Computed values

Calculations on the reaction F* + H* → HF(g) (recombinative desorption) at two neighbouring atoms of a step's edge (Si-F and Si-H) on otherwise H-terminated 4H-SiC(000-1) with bilayer steps (surface cell area 2.62 nm²) with r2SCAN+rVV10 (remark: a structure isn't fully relaxed; its electronic state is in doubt) yield a ZPE contribution to the reaction energy, taken to the separated products of -0.08 eV.
Calculations on the gas-phase reaction [SbF3]2 → 2 SbF3 with PBE0-D3(BJ) (remark: not checked against measurements; the dimer is a loose pair) yield a Δ_dissH(298 K) of 40.4 kJ mol⁻¹ and a reaction entropy at 298 K and 1 bar of 146 J/(mol K).
With ωB97M-V/SMD//B3LYP-D4 with 12 explicit outer waters, we obtain for the reaction [Ni(NH2OH)(H2O)5]²⁺ + NH2OH ⇌ [Ni(NH2OH)2(H2O)4]²⁺ + H2O in aqueous solution (ligand, in any protonation state: hydroxylamine) (remark: this method missed its lab check; the method's mean absolute error on like measurements is 1.8 log units) a decadic logarithm of the complexation constant at 25 °C of 2.0 and a standard Gibbs energy of reaction (ΔrG°) at 25 °C of -11.3 kJ mol⁻¹.
With LAK on r2SCAN geometries, we obtain for a Zn atom (bonded to 4 O; 3.39 Å from the defect) at interstitial H (charge -1; as a hydroxyl; nearest metals Zn at 2.3 Å, Zn at 2.3 Å, In at 2.5 Å, Zn at 2.6 Å and Zn at 2.6 Å) in amorphous In-Zn mixed oxide with a molar In-to-Zn ratio of 1:5 (remark: such values missed their lab check; a learned potential made the glass; it may ionize in a larger cell; metals trap two of the electrons, and in HSE06 such forms are almost never as stable as charge +1; includes a lasting rearrangement of the glass; the sign means little, as η is near 1) a ⁶⁷Zn NMR quadrupolar coupling parameter C_Q of 37.1 MHz.
With PBEsol on HSE06 geometries, we obtain for a substitutional Pt impurity neighboring F at an interstitial site in diamond cubic elemental silicon (charge 0, spin 1/2, about Cs symmetry, nucleus: Si with 1 F at 1.85 Å, 1 Pt at 2.25 Å and 2 Si at 2.34 Å, 2.25 Å from the atom with the most spin) (remark: not a gapped ground state in this method; sensitive to the k-mesh) a site spin magnetisation (Voronoi-cell integration) of 0.026 electrons.
With HSE06 on r2SCAN geometries, we obtain for an In atom (bonded to 6 O; 2.68 Å from the defect) at interstitial H (charge -1; as a hydroxyl; nearest metals Ga at 2.5 Å, Ga at 2.7 Å, In at 2.7 Å, Zn at 2.7 Å and Ga at 2.8 Å) in a-InGaZnO4 (remark: such values missed their lab check, which had only other elements; a learned potential made the glass; it may ionize in a larger cell; metals trap two of the electrons, and in HSE06 such forms are almost never as stable as charge +1; includes a lasting rearrangement of the glass) a nuclear quadrupole interaction constant C_Q(¹¹⁵In) of 148 MHz.
With optB88-vdW//rev-vdW-DF2, we obtain for the reaction Sc(N(CH3)2)3* → Sc(N(CH3)2)2* + N(CH3)2* on Al/Sc-terminated Al3Sc(111) (remark: the same calculation in rev-vdW-DF2 missed its lab check) a reaction barrier measured from the adsorbed reactant of 0.82 eV and a TS energy vs. gas-phase reactant of -2.11 eV.
Calculations on a Pd-site vacancy in PdAl (P2_13) with r2SCAN + dilute-defect thermodynamics (remark: this method missed its lab check on diffusion in compounds) yield an effective formation energy at 300 °C in the stoichiometric crystal of 1.64 eV, an Arrhenius formation energy at 300 °C in Al-rich material (0.2 at.% excess Al) of 0.86 eV and an Arrhenius formation energy at 300 °C in Pd-rich material (0.2 at.% excess Pd) of 2.43 eV.
With harmonic transition-state theory on optB88-vdW//rev-vdW-DF2, we obtain for the reaction H2O* → OH* + H* on Si-terminated C54-TiSi2(111) (remark: the same calculation in rev-vdW-DF2 missed its lab check on barriers) a log10 of the forward rate constant in s⁻¹ at 200 °C of 8.1, a log10 of the forward rate constant in s⁻¹ at 300 °C of 8.8, a log10 of the forward rate constant in s⁻¹ at 400 °C of 9.3, a log10 of the reverse rate constant in s⁻¹ at 300 °C, per site at unit coverages of 2.1 and a reactive sticking coefficient at 300 °C (log10) of -4.0.
With DFT-HSE06, we obtain for a C dangling bond (backed by three Si, a C adatom over a second-layer C) with added F near the interface of SiO2 on the polar faces of 4H-SiC (depth 0.4 Å in a-SiO2 from interface 1, on Si-face 4H-SiC (0001)) (remark: one site in one model; the site was built around H, so may be tight; a lower structure may be missing; not checked against measurements) a reaction energy of defect passivation against molecular F2, with the Fermi level half the band gap above the 4H-SiC valence band edge (positive if endothermic, negative if exothermic) of -3.07 eV and a passivation reaction energy (negative if exothermic) from HF, releasing 1/2 H2 (Fermi level at mid-gap of 4H-SiC) of -0.16 eV.
With DFT-r2SCAN, we obtain for a Ge dangling bond (backed by two Si and one Ge) with added F near the interface of SiO2 on relaxed Si0.25Ge0.75(001) (z = 0.9 Å into Si0.25Ge0.75, with z = 0 at interface 1) (remark: one site in one model; the site was built around H, so may be tight; a lower structure may be missing; not checked against measurements) an E_pass (vs. F2 molecules, EF at Si0.25Ge0.75 midgap, exothermic if negative) of -3.95 eV and a passivation reaction energy (negative if exothermic) from HF, releasing 1/2 H2 (Fermi level at mid-gap of Si0.25Ge0.75) of -1.13 eV.
Calculations on gaseous WO2 with ωB97M-V//PBE0-D3(BJ) (remark: spin-contaminated) yield an energy of the triplet relative to the broken-symmetry singlet of 20.7 kJ/mol.
Calculations on a random diamond-cubic Si0.667Ge0.333 alloy with DFT-r2SCAN yield an a-axis lattice constant of 5.514 Å, a mean d(Ge-Ge) of 2.441 Å, a mean Ge-Si bond distance of 2.400 Å and a mean d(Si-Si) of 2.363 Å.
With r2SCAN+rVV10, we obtain for a free-standing (011) film of 8 cation layers cut from polar orthorhombic (Pca21) Hf0.5Zr0.5O2 (polar axis c, Hf and Zr in alternate planes, with 1 × (O replaced by 2 F) on each face per 37 Å² cell, faces named by its polarization as cut) (remark: not checked against measurements; the film left that phase as it relaxed, and what it became depends on the search) a layer-averaged bond length for cation layer 7 (layer 1 at the positive polar face) of 2.139 Å and a layer-averaged bond length for cation layer 8 (layer 1 at the positive polar face) of 2.075 Å.
Calculations on a Ga atom (bonded to 5 O; 3.82 Å from the defect) at interstitial H (charge -1; as H on metal; nearest metals In at 1.8 Å, In at 2.5 Å, In at 2.9 Å, In at 3.2 Å and Zn at 3.3 Å) in amorphous 2:1:3 indium-gallium-zinc oxide with DFT-r2SCAN (remark: not checked against measurements; a learned potential made the glass; usually not the lowest form at this charge; without the cell's charged background, about 0.2 eV higher per unit of positive charge; with the core hole its sign may differ) yield a Ga 1s binding energy shift in the initial-state approximation, relative to the Ga mean in the pristine film of -0.09 eV and an initial-state contribution to the Ga 1s binding energy shift, referenced to the same atom with no defect present of 0.00 eV.
Calculations on bis(ethylcyclopentadienyl)ruthenium adsorbed on a full inhibitor layer of ethanol (bound by EtOH + OH* → C2H5O* + H2O; 4.5 per nm²), less one molecule per cell, on hydroxylated ZrO2(-111) in the monoclinic phase, with 4.5 bridging OH/nm² (A = 1.33 nm², P = 10 Pa) with transition-state theory on HSE06-D3(BJ)//r2SCAN+rVV10 (remark: not checked against measurements; with estimated vibrations) yield a log10 of the equilibrium site occupancy (fraction of sites) by the intact molecule at 250 °C, neglecting reactions of -5.5.
With HSE06 ΔSCF on r2SCAN+rVV10 geometries, we obtain for a Ge atom (in Cl3Ge; bonded to 3 Cl, and to Ge of the surface) of reacted GeCl4 (split into Cl3Ge (on Ge) and Cl (on Si)) on Si0.5Ge0.5(100)-(2×1) slab whose dimer atoms each carry one H (θ = 0.82 nm⁻²) (remark: not checked against measurements; one random arrangement of the alloy; a 3p hole stands in for the 3d one; other products may be lower) a Ge 3d5/2 core-level shift with respect to Ge bound to 4 Cl atoms in gaseous GeCl4 of -3.50 eV.
With HSE06+rVV10 on r2SCAN+rVV10 geometries, we obtain for W adatom on free-standing 1H-phase MoS2 monolayer under 6% biaxial tension with a top-face and a bottom-face S vacancy placed as close as possible (remark: not checked against measurements) a penetration barrier through the sheet from the landing site of 1.26 eV.
With DFT-HSE06, we obtain for Si-site Y in β-trisilicon tetranitride (μ_tot(q = -2) = 1 μB, μ_tot(q = -3) = 0 μB, q = -2 in a metastable atomic configuration) (remark: one charge is never the lowest (negative U)) a mass-weighted lattice relaxation ΔQ between the -2 and -3 charge states of 3.97 amu^½ Å and a max. atomic displacement, -2/-3 of 0.56 Å.
Calculations on the aqueous conversion of [Cu(C3H6NO2)(H2O)4]⁺ (octahedral, doublet, ligand bound by 1 amine N and 1 carboxyl O) to [Cu(C3H6NO2)(H2O)3]⁺ (square pyramidal, doublet, ligand bound by 1 amine N and 1 carboxyl O) (balanced by liquid water; ligand, in any protonation state: β-alaninate) with PBE0-D3(BJ)/SMD//B3LYP-D4 with no outer waters (remark: not checked against measurements) yield a ΔG⦵ at 25 °C of -3.1 kJ mol⁻¹.
Calculations on the reaction 3 Al(CH3CH(CH2)CH3)3(g) + Cu(P(CH3)3)(acac)(g) → CuAl2(s) + Al(CH3CH(CH2)CH3)2(acac)(g) + 7 CH3C(CH2)CH3(g) + P(CH3)3(g) + 7/2 H2(g) (acac: acetylacetonate) with r2SCAN+rVV10//rev-vdW-DF2 (remark: this method missed its lab check, putting depositions too far uphill) yield a ΔE_elec of reaction of 2.50 eV, a Gibbs reaction energy at 200 °C, all gases at 1 bar each of -4.29 eV, a Gibbs reaction energy at 300 °C, all gases at 1 bar each of -5.50 eV and a Gibbs reaction energy at 400 °C, all gases at 1 bar each of -6.70 eV.
Calculations on the reaction N2O* → NO* + N* on Cu(111) with r2SCAN+rVV10//rev-vdW-DF2 (remark: the same calculation in rev-vdW-DF2 missed its lab check) yield a reaction barrier measured from the adsorbed reactant of 1.24 eV and a TS energy vs. gas-phase reactant of 1.02 eV.
With HSE06 ΔSCF, we obtain for a Hf atom (bonded to 5 O at 1.94 to 2.24 Å and 1 Si at 2.86 Å; 2.0 Å from the defect's centre; 1.2 Å into the amorphous HfO2 from the interface) at an O vacancy (charge 0; 0.3 Å into the amorphous HfO2 from the interface) in a stack of a-HfO2-coated a-SiO2 (remark: atoms' shifts narrowly missed their lab check; one small model of the interface; the frozen core made Hf's shifts 21% too large in test molecules) a ΔBE (Hf 4f, same atom, with defect minus without) of -0.16 eV.
With HSE06+D3(BJ)//r2SCAN+rVV10, we obtain for a single Cu adatom on Ge(100)-(2×1):H (1 H per Ge dimer atom) (remark: the same calculation in r2SCAN+rVV10 missed its lab check on metal adatoms; the adatom is metastable, as it's lower once it enters or rearranges the surface) an E_ads (vs. isolated atom, negative = bound) of -1.297 eV.
With HSE06 on r2SCAN geometries, we obtain for an O atom (bonded to 1 In, 2 Ga and 1 Zn; 2.68 Å from the defect) at interstitial H (charge +1; as a hydroxyl; nearest metals Ga at 2.4 Å, In at 2.7 Å, In at 2.7 Å, Ga at 2.9 Å and Ga at 3.1 Å) in amorphous 4:1:1 indium-gallium-zinc oxide (remark: such values missed their lab check; a learned potential made the glass) a C_Q (e²qQ/h) of ¹⁷O of 4.54 MHz.
With r2SCAN ΔSCF on r2SCAN+rVV10 geometries, we obtain for a Hf atom (in C3H10HfNO2; bonded to 2 O and N, and to 2 O of the surface) of the adsorbed product of the step O-Hf(NEtMe)2(OH)* + H2O → O-Hf(NEtMe)(OH)2* + HNEtMe (earlier: Hf(NEtMe)4 binds at O-H and loses NEtMe as HNEtMe, then H2O replaces the grafted group's NEtMe with OH, releasing HNEtMe) on (101)-oriented α-cristobalite SiO2 with a single-silanol surface concentration of 4.9 × 10¹⁴ cm⁻² (θ = 0.61 nm⁻²) (remark: its lab check passed, but had no case like this; its calibration, in a metal, may not carry over; the product may have lower forms; less sure for a transition metal in a compound) a binding energy Eb of the hafnium 4f7/2 level with respect to the vacuum level of the surface without adsorbates (calibrated to one measured line) of 22.17 eV.
With r2SCAN+rVV10, we obtain for wurtzite Al0.75Sc0.25N doped with Zn on 18.8% of cation sites and charge-compensated by vacancies on 6.25% of the N sites (fully relaxed Al27Sc12Zn9N45 supercell, one special quasi-random structure) a mean Z*⊥(Al), perpendicular to c of 2.58 e, an average Born effective charge of Al along the c axis of 2.61 e, a mean Z*⊥(Zn), perpendicular to c of 1.60 e, an average Born effective charge of Zn along the c axis of 1.92 e, a mean Z*⊥(Sc), perpendicular to c of 2.99 e and an average Born effective charge of Sc along the c axis of 3.35 e.
Calculations on a C atom (bonded to H and 2 C, and to Ru of the surface; one of 2 alike) of intact adsorbed pyridine on uncovered (0001) face of ruthenium (θ = 0.99 nm⁻²) with r2SCAN on r2SCAN+rVV10 geometries yield a ground-state QTAIM charge of C of -0.12 e, a final-state Bader charge of C, including the core-hole charge of -1.23 e and a screening electrons gained by the adsorbate with the core hole (Bader count, which overstates charge transfer) of 0.85.
With r2SCAN+rVV10, we obtain for AlCl3 on fluorinated bixbyite In2O3(111) (3.4 bridging F/nm²) (molecular adsorption, coverage 0.56 nm⁻²) (remark: not checked against measurements; counts from the monomer, though the vapour can be largely dimers; a bond of the surface opens) an adsorption energy, defined as E(adsorbate/surface) − E(surface) − E(free adsorbate) of -2.86 eV.
Calculations on the reaction Ru(tmm)(CO)3 → C7H5O3Ru* + H* (by C-H scission, and then H2O leaves to the gas; Ru(tmm)(CO)3 = tricarbonyl(trimethylenemethane)ruthenium) at a full inhibitor layer of acetylacetone (enol) (bound by Hacac + OH* → C5H7O2* + H2O; 2.8 per nm²) on w-CoO(0001) with a bridging OH density of 5.7 × 10¹⁴ cm⁻² (Co native oxide model) (A = 1.40 nm², P = 10 Pa) with transition-state theory on HSE06-D3(BJ)//r2SCAN+rVV10 (remark: not checked against measurements; with estimated vibrations) yield a log10 of the net rate per site in s⁻¹ at 150 °C, ignoring competing reactions of -29.8, a log10 of the net rate per site in s⁻¹ at 250 °C, ignoring competing reactions of -23.5 and a log10 of the net rate per site in s⁻¹ at 350 °C, ignoring competing reactions of -19.3.
Calculations on monoclinic (P21/c) Hf0.5Zr0.5O2 with N on 1.56% of the anion sites and F on 1.56% of the anion sites (fully relaxed Hf16Zr16O62NF supercell, one special quasi-random structure) with DFT-PBEsol yield a mean static dielectric constant at fixed strain of 19.2, a minimum principal value of the static relative permittivity tensor at fixed strain of 16.0, an intermediate principal clamped static permittivity ε^S of 20.0 and a maximum principal value of the clamped static dielectric tensor (constant strain) of 21.7.
With RPBE//r2SCAN+rVV10, we obtain for the removal of one surface atom as AlBr2(g) on Br-covered Al(111) at a coverage of 10.9 Br atoms/nm², starting from the clean surface (surface unit cell of 0.83 nm²) (remark: not checked against measurements; a rebuilt layer, which a real surface needn't reach; an upper bound) a removal energy at the easiest site found, with any ligands taken from the surface of 1.18 eV.